At the r2SCAN+rVV10 level, orthorhombic KMn2HTe2 (#59) shows a spin-phonon shift at Γ of 26 cm⁻¹ and a lowest optical vibration at Γ in either order of 38 cm⁻¹.

At the r2SCAN+U+rVV10 level, trigonal VWCl6 (#162) shows a spin-phonon shift at Γ of 82 cm⁻¹ and a lowest optical vibration at Γ in either order of 12 cm⁻¹.